Crystal, Symmetry, System, Method, Remark, Result
monoclinic HfO2, P21/c, "C on O's site next to La on Hf's site, on the O site with 4 Hf neighbours at a mean 2.20 Å, net spin 1 μB at charge -2 and 0 μB at charge -3, in a metastable form at charge -3", HISS, the pair isn't bound at some charges, "generalized coordinate change ΔQ, charge states -2/-3 2.83 amu^½ Å; peak atomic displacement for the -2/-3 charge-state pair 0.11 angstrom"
4H-silicon carbide, -, "Si vacancy defect neighboring F in an interstitial position, at a hexagonal (h) Si lattice site, total spin moment 1 μB in the 0 charge state and 2 μB in the -1 charge state", HISS, the spin is unsure; may be a broken-symmetry spin state, "generalized coordinate change ΔQ, charge states 0/-1 1.47 amu^½ Å; peak atomic displacement for the 0/-1 charge-state pair 0.26 angstrom"